Calculated properties

## thermal ALD of CoAl on Al/Co-terminated CoAl(110) from Co(EtCp)2, then Al(N(CH3)2)3, then H2, doses: 10 Pa for 2 s then 100 Pa for 10 s then 100 Pa for 10 s, with 5 s purges
a mean-field microkinetic model on optB88-vdW//rev-vdW-DF2 (worse than guessing on published processes) results
remark: this model missed its lab check; the model has no sink for the precursor's carbon, so any that stays limits growth; no growth of CoAl, with solid AlN favoured; that may be false, as this functional puts deposition too far uphill
net Al gain per ALD cycle at a substrate temperature of 100 °C: 0.012 atoms/nm²
net Co gain per ALD cycle at a substrate temperature of 100 °C: 0.00 atoms/nm²